Computed values

formula & symmetry & case & theory & remark & result & observed \\
\hline
zirconium(III) iodide (ZrI$_3$) & P6$_3$/mcm, No. 193 & - & r2SCAN+D4 & - & calculated energy gap 0.00 eV & - \\
As2P2S & Cmcm & - & r²SCAN & - & magnetization M 0.00 μB/atom & - \\
RhGaGe & F$\bar{4}$3m, No. 216 & - & PBEsol with the coupling to phonons & - & Sommerfeld constant γ 15.34 mJ/(mol K²) & - \\
CaZnSi & P6$_3$/mmc, No. 194 & - & r²SCAN & - & line resistivity at 8 nm linewidth and 300 K (square cross-section, r2SCAN) 179.5 μΩ cm & - \\
Li$_2$CuZn$_3$ & P$\bar{3}$m1, No. 164 & - & r²SCAN & - & formation energy from the elements -0.15 eV atom⁻¹ & - \\
Ac3InO6 & R-3 & - & r²SCAN & - & average volume per atom 18.4 Å^3/atom & - \\
Nb$_3$GaB$_5$ & P$\bar{6}$2m, No. 189 & - & r²SCAN & - & calculated density 7.15 g/cm³; energy above the convex hull of competing phases 254 meV per atom; cohesive energy 6.35 eV atom⁻¹; density of states at the Fermi level 0.38 per eV per atom & - \\
CaAl2Si2-type BaMg$_2$As$_2$ & - & temperature: 300, bands: hse06, carriers: electrons, doping: 19 & perturbation theory (r2SCAN) & - & high-frequency dielectric constant used as input to AMSET 7.8 & - \\
BaCuP & I4$_1$md, No. 109 & - & r2SCAN+rVV10 & - & calculated density 5.63 g/cm³; energy above the convex hull of competing phases 50 meV per atom; cohesive energy 4.15 eV atom⁻¹ & - \\
K2AlF5 & P4/mmm & - & r²SCAN & - & electronic dielectric constant 1.83 & - \\
Hg$_2$Sb$_4$O$_5$Br$_4$ & C2, No. 5 & - & r²SCAN & - & calculated density 5.48 g/cm³; cohesive energy 3.09 eV atom⁻¹ & - \\
Lu2NiIr & Fm-3m & - & r²SCAN & - & average volume per atom 18.1 Å^3/atom & - \\
GeBrCl & P3m1, No. 156 & - & r2SCAN+D4 & - & magnetization M 0.00 μB/atom & - \\
PmTaO$_4$ & P2/c, No. 13 & - & r²SCAN & - & average volume per atom 13.0 Å^3/atom & - \\
TlAsTe$_2$ & R$\bar{3}$m, No. 166 & - & HSE06+D3 & - & calculated smallest valence-to-conduction band separation at the same k-point 0.52 eV; calculated density 7.78 g/cm³; energy above the convex hull of competing phases 18 meV per atom & - \\
NbWO$_2$Cl$_4$ & C2/m, No. 12 & - & r2SCAN+rVV10 & - & magnetization M 0.00 μB/atom & - \\
RhI$_2$Cl & C2/m, No. 12 & - & r2SCAN+rVV10 & - & formation energy from the elements -0.54 eV atom⁻¹ & - \\
KBa$_2$Nb$_3$O$_{10}$ & Cmcm, No. 63 & - & r²SCAN & - & electronic dielectric constant 4.29; wavenumber of the softest optical phonon 46 1/cm; maximum phonon frequency ω$_{max}$ at Γ (with NAC) 951 1/cm & - \\
Sr$_2$LaTaO$_6$ & P2$_1$/c, No. 14 & - & DD-r2SCANH with spin-orbit coupling & - & DD-r2SCANH minimum direct gap minus fundamental gap 0.15 eV & - \\
Mn2SnSeS3 & Amm2 & element: Mn & r2SCAN+U+V & - & average linear-response Hubbard U (r2SCAN) 5.17 eV; metal–ligand ⟨V⟩ (LR, r2SCAN) 0.30 eV & - \\
Pb$_5$Bi$_2$S$_8$ & P$\bar{3}$m1, No. 164 & - & r2SCAN+rVV10 & - & calculated density 7.24 g/cm³; energy above the convex hull of competing phases 16 meV per atom; cohesive energy 3.60 eV atom⁻¹ & - \\
CsDySiS$_4$ & P2$_1$2$_1$2$_1$, No. 19 & - & r²SCAN & 4f moments left out & magnetization M 0.00 μB/atom & - \\
RaAcIrPt & P3m1 & - & GGA-PBEsol & - & average volume per atom 28.3 Å^3/atom & - \\
ottemannite (ditin trisulfide) & Pnma, No. 62 & - & r²SCAN & - & formation energy from the elements -0.49 eV atom⁻¹ & formation enthalpy -63 kcal/mol (298 K) \\
SrZn$_2$Ge$_2$ & I4/mmm, No. 139 & - & r2SCAN+rVV10 & - & magnetization M 0.00 μB/atom & - \\
NaAgCrO$_4$ & Pnma, No. 62 & - & HSE & - & calculated smallest valence-to-conduction band separation at the same k-point 3.21 eV & - \\
Na$_3$H(OH)$_2$ & Cm, No. 8 & - & r²SCAN & without LO-TO splitting & maximum zone-center phonon frequency (no LO-TO splitting) 3736 1/cm & - \\
LiAlF4 & P4/mmm & - & r²SCAN & - & formation energy from the elements -3.48 eV atom⁻¹ & - \\
ScOCl & Pmmn & - & r2SCAN+D4 & - & magnetization M 0.00 μB/atom & - \\
AgScSe$_2$ & P6$_3$mc, No. 186 & - & r2SCAN+rVV10 & - & formation energy from the elements -1.25 eV atom⁻¹ & - \\
double perovskite cesium sodium scandium chloride & - & - & r2SCAN+rVV10 & - & m*$_{DOS}$,e 13.96 m_0; lightest principal electron mass 4.09 m_0; electron effective mass in the heaviest direction 4.09 m_0; energy separation to the next conduction band at the CBM 0.30 eV; m*$_{DOS}$,h 8.52 m_0; smallest principal effective mass of holes 2.33 m_0 & - \\
Rb$_6$OSe$_2$ & Fm$\bar{3}$m, No. 225 & - & HSE06+D3 & - & formation energy from the elements -1.19 eV atom⁻¹ & - \\